First-principles data

| Compound | Symmetry | System | Functional | Remark | Result |
|---|---|---|---|---|---|
| (100) surface of β-ZrF4 with one ZrF4 unit added | - | reaction Zr* + 4 F* + 3 CH3OH(g) → ZrF(OCH3)3(g) + 3 HF(g) at the added Zr atom (originally bonded to 6 F), lateral cell area of 1.54 nm² | RPBE//r2SCAN+rVV10 | r2SCAN+rVV10 missed its lab check on which materials etch | overall reaction energy, normalised to the number of atoms removed 1.29 eV |
| hydroxylated α-Al2O3(0001) with a bridging OH density of 15.3 nm⁻² | - | loss peak (mostly the O-H stretch of OH bonded to two Al) in the infrared difference spectrum (after less before, reacting groups only, field normal to the surface, 20 cm-1 line width) of the step Ru(chd)(CO)3 → Ru(chd)(CO)2* + CO (chd = 1,3-cyclohexadiene), lateral cell size 1.4 nm² | r2SCAN+rVV10 | such values missed their lab check in r2SCAN+rVV10; the product may have lower forms | ν̃_harm 3806 cm⁻¹ |
| Ge | #227 | ordered alloy with Zn substituting for 1 of 16 Ge atoms, neutral Ge15Zn supercell, space group F-43m, (111)[11-2] shear, all other stress components relaxed | r2SCAN | - | stored elastic energy under 21% shear deformation 87.5 meV per atom; stored elastic energy under 24.5% shear deformation 115.3 meV per atom; stored elastic energy under 28% shear deformation 144.6 meV per atom; stored elastic energy under 31.5% shear deformation 174.7 meV per atom; stored elastic energy under 35% shear deformation 204.6 meV per atom; stored elastic energy under 38.5% shear deformation 234.5 meV per atom |
| A-La2O3 | - | bismuth substituting for lanthanum, overall spin moment 0 μB when the defect charge is 0, 1 μB when it is -1, metastable arrangement when it is 0 | r2SCAN | one charge is never the lowest (negative U); from an extrapolated curve; such barriers missed their lab check, and real ones can be far lower | ΔEb for electron capture, q = 0 (classical, from potential energy curves along the configuration coordinate) 0.03 eV; nonradiative electron capture barrier in the Marcus approximation, charge state 0 before capture 0.03 eV |